DFT results

r²SCAN ΔSCF on HSE06 geometries gives an O atom (bonded to 2 Si at 1.64 to 1.65 Å with an angle of 144°; 1.6 Å from the defect's centre; at the Si/SiO2 interface at the channel's lower face) at a Si dangling bond (backed by two Si and one O) (charge 0; spin moment 1 μB; 0.5 Å into the Si from the Si/SiO2 interface at the channel's lower face) in a stack of aluminum-doped HfO₂/SiO₂ on (001) silicon (remark: atoms' shifts narrowly missed their lab check; one small model of the interface; the mean of any spin-split line) a core-level O 1s binding-energy shift (relative to the same atom without the defect) of -0.09 eV.